monoclinic Sc3Zr2In4 in C2/m, #12 by r2SCAN => EFG tensor eigenvalue V_zz for Zr -4.15 ×10²¹ V/m², η of the EFG at Zr 0.26, Zr quadrupolar coupling magnitude 17.7 MHz, max. NQR freq. (Zr) 5.23 MHz
orthorhombic Ta7Mo in Cmmm, #65 by r2SCAN => ε_2^inter(3 eV) 17, ε_2^inter(5 eV) 15
Li3Ce2USe6 in C2/m by HSE06 => calculated lowest direct bandgap 1.01 eV
triclinic TlPdH2F8 in P-1, #2 by HSE06 => calculated energy band gap 2.61 eV